* ordered AlTe0.5Se0.25S0.25 (P3m1, No. 156), biaxial ε_∥ = +1.5%, (0001) plane: B3PW91 calculated smallest direct gap 2.171 eV
* Co3InS2Sn (R-3m, No. 166), [11-20], [0001] shear strain component = +2.25%: HSE (remark: doubtful: the step to a band edge, which was taken from another method's bands, may not hold here) calculated smallest direct gap 0.904 eV
* Ge2Te5Y2 (P-3m1, No. 164): GGA-PBE calculated smallest direct gap 0.934 eV
* GaIn2O6Sc (P-6m2, No. 187): GW (G0W0@PBE) calculated smallest direct gap 2.982 eV
* hafnium tetrachloride (P2/c, No. 13), biaxial ε_∥ = -0.75%, (001) plane: PBE0@PBE calculated smallest direct gap 6.234 eV
* ordered Cd0.5Zn0.5Te (R3m, No. 160): GGA-PBE calculated smallest direct gap 0.617 eV
* Ti3SiO8 (C2/m), +1.6% biaxial strain in the (001) plane: GGA-PBEsol calculated smallest direct gap 1.331 eV
* hexagonal yttrium oxide (P-3m1, No. 164): GGA-PBEsol calculated smallest direct gap 4.551 eV [experiment: Y2O3 (Ia-3): band gap = 5.7 eV]